First-principles data

Within transition-state theory with Eckart tunneling on PBE0-D3(BJ)//ωB97X-D3(BJ), the gas-phase silylation Cu(dmap)2 + SiHCl3 → Cu(SiCl3)(dmap) + Hdmap (Hdmap: 1-dimethylamino-2-propanol, dmap: 1-dimethylamino-2-propoxide) (remark: not checked against measurements) is found to have a log10 of the rate constant in cm³ molecule⁻¹ s⁻¹ (100 °C, high-pressure limit) of -18.0, a log10 of the rate constant in cm³ molecule⁻¹ s⁻¹ (200 °C, high-pressure limit) of -17.6, a log10 of the rate constant in cm³ molecule⁻¹ s⁻¹ (300 °C, high-pressure limit) of -17.3 and a log10 of the rate constant in cm³ molecule⁻¹ s⁻¹ (400 °C, high-pressure limit) of -17.2. a shorted capacitor of polar (Pca21) Hf0.5Zr0.5O2 (001) between N-ended TiN(111) electrodes (8 cation planes thick, ordered alloy, rock-salt TiN strained to fit the film, abrupt single-domain model, polarization counted from cubic fluorite, with 1 O removed for each outermost cation at its top interface) was studied in RPBE on r2SCAN+rVV10 geometries (remark: not checked against measurements; an electrode reconstructed), where its difference between the polarities in the two interfaces' mean electron barrier (polarized up minus down) equals -2.17 eV and its energy difference between the polarities (polarized up minus down) equals 0.65 J/m². Within PBEsol ΔSCF on HSE06 geometries, an O atom (bonded to 3 Ga at 1.82 to 1.95 Å; 5.1 Å into the β-Ga2O3 from the interface) in a stack of amorphous-SiO₂/β-Ga₂O₃(001) stack (remark: atoms' shifts narrowly missed their lab check; one small model of the interface) is found to have a core-level O 1s binding-energy shift (relative to the mean line inside the β-Ga2O3) of -0.36 eV, an initial-state part of the O 1s shift (relative to the mean line inside the β-Ga2O3) of -0.37 eV and a final-state (screening) part of the O 1s shift (relative to the mean line inside the β-Ga2O3) of 0.01 eV. Within PBE0-D4//rev-vdW-DF2, the sublimation Al2(C8H15N2)2(Et)4(s) → Al2(C8H15N2)2(Et)4(g) (C8H15N2 has SMILES CCC(C)N=C1CCC[N-]1) (molecular solid, space group: P21/c, formula units per primitive cell: 2) (remark: the same calculation in rev-vdW-DF2 missed its lab check on differences between like compounds) is found to have a sublimation enthalpy at 298 K of 131.0 kJ/mol. an orthorhombic (Pca2_1) Hf₀.₅Zr₀.₅O₂(001) ferroelectric capacitor with W(110) electrodes at zero bias (8 cation planes thick, ordered alloy, epitaxially strained bcc W, ideally abrupt interfaces, single polar domain, polarization with cubic fluorite as zero, directed toward the top, extra H atom between bottom-counted cation planes 3 and 4, one per 79 Å², neutral) was studied in PBEsol on r2SCAN+rVV10 geometries (remark: not checked against measurements), where its formation energy of the added H (relative to H2 at 0 K, uncorrected) equals 0.91 eV. Within r2SCAN meta-GGA, the Auᵢ defect in c-BN (remark: the guest may have taken a host atom's site; may be far off, from a poor partition) is found to have a Bader charge of the Au atom (defect charge +2) of 0.70 e, a Bader charge of the Au atom (defect charge +1) of 0.55 e and a Bader charge of the Au atom (defect charge -1) of 0.35 e. Within PBEsol ΔSCF on r2SCAN+rVV10 geometries, a surface Ta atom (bonded to 10 Ta, and to Si of the adsorbate; level with the adsorbate-free surface's top heavy atom) beside reacted SiHMe3 (split into C3H9Si (on Ta) and H (on Ta)) on adsorbate-free Ta(110) (coverage 0.81 × 10¹⁴ cm⁻²) (remark: its lab check passed, but had no case like this; other products may be lower) is found to have a core-level Ta 4f7/2 binding energy (from the Fermi level, calibrated to one measured line) of 21.89 eV and a core-level Ta 4f7/2 binding-energy shift (relative to the substrate's own line) of 0.32 eV. gaseous TaH3(NH2NH)Cp was studied in ωB97X-D3(BJ), where its dipole moment equals 3.77 D. Within optB86b-vdW on r2SCAN geometries, Ru migration by the interstitial mechanism in Ta2C (space group P-3m1) (remark: not checked against measurements) is found to have a migration barrier (within the (001) plane) of 2.97 eV and a upper bound on the migration barrier (in all three dimensions) of 3.59 eV. Within HSE06 ΔSCF on r2SCAN geometries, the (Y_La–Zr_La) defect complex in A-La₂O₃ (charge -1, atom: O with 1 Zr at 2.16 Å, 1 Y at 2.21 Å and 2 La at 2.42 Å, 2.2 Å from the defect) (remark: such values missed their lab check) is found to have a core-level O 1s binding-energy shift (relative to the same site in the perfect crystal) of -0.07 eV and a core-level O 1s binding-energy shift (relative to the mean over O's sites in the perfect crystal) of 0.06 eV. Within HSE06 hybrid DFT, the (Al_Si–Te_Si) defect complex in diamond cubic Si (charge 0, spin 1/2, about C3v symmetry, nucleus: Si with 4 Si at 2.36 Å, 4.49 Å from the atom with the most spin, mean of 3 alike) (remark: the cell is far too small for this state; the isotropic part lacks core polarization) is found to have a principal ²⁹Si hyperfine value (smallest in size) of -21.0 MHz, a principal ²⁹Si hyperfine value (middle in size) of -21.2 MHz and a principal ²⁹Si hyperfine value (largest in size) of -21.3 MHz. a regular Si-O bond near the interface of HfO2/SiO2 on Si0.75Ge0.25(001) strained to Si (1.7 Å into the amorphous SiO2 from interface 1, the upper (001) face of Si0.75Ge0.25 against SiO2, total charge 0, reaction: among the atoms of Si-O + H2, a step that breaks Hf-H and H-H and forms O-H and Si-H) was studied in r2SCAN+rVV10 (remark: one path at one site in one model; not checked against measurements), where its reaction energy (final less initial state) equals 2.01 eV. Within r2SCAN+rVV10, ferroelectric orthorhombic (Pca2_1) Hf₀.₅Zr₀.₅O₂(001) sandwiched between RuAl(110) electrodes under short-circuit conditions (8 cation planes thick, ordered alloy, CsCl-type RuAl strained to fit the film, abrupt single-domain model, polarization counted from cubic fluorite, with 1/2 O added for each outermost cation at its top interface, polarized away from the top interface, planes counted from the interface that the polarization points away from) (remark: not checked against measurements) is found to have a density of states at the Fermi level in cation plane 7 of 0.0050 per eV per cation and a density of states at the Fermi level in cation plane 8 of 0.098 per eV per cation. Within rev-vdW-DF2, a cluster of 6 Re atoms on a MoS₂ monolayer (most stable structure located, not reacted with the substrate) (remark: the same calculation in r2SCAN+rVV10 missed its lab check; the intact adatom is only metastable) is found to have a binding energy per atom against isolated adatoms (positive if bound) of 3.23 eV and an energy to detach one atom as an isolated adatom of 4.23 eV. Within r2SCAN+rVV10 on rev-vdW-DF2 geometries, an ordered monolayer of the phosphonic acid C6H7O3P (R-PO(OH)2 → RPO3H* + H*, R = phenyl, H* on a surface anion) on clean wurtzite ZnO(10-10) (coverage 2.98 molecules nm⁻², 1 per surface cell) (remark: this kind of calculation missed its lab check; such changes were mostly too negative) is found to have a change in work function on coating (the step in the vacuum level, with no band bending) of -0.64 eV. Within RPBE on rescaled rev-vdW-DF2 geometries, S in place of one Si atom in the top plane of the Co/Si-terminated CoSi2(110) surface (remark: the same calculation in rev-vdW-DF2 missed its lab check on pure metals) is found to have a substitution energy (S taken from gaseous H2S minus H2, Si returned to solid Si) of -0.11 eV and a segregation energy (from the like site 3.8 Å deep, negative if this site is favored) of -1.46 eV.